Computed values

RPBE//r²SCAN+rVV10 predicts that the initially bare β-Si3N4(10-10) surface at an adsorbed H coverage of 4.5 nm⁻² (surface area of 1.32 nm² per cell) (remark: a rebuilt layer, which a real surface needn't reach) has a ΔE_vac vs. the unmodified surface (referenced to the potential deep in the slab) of -0.84 eV.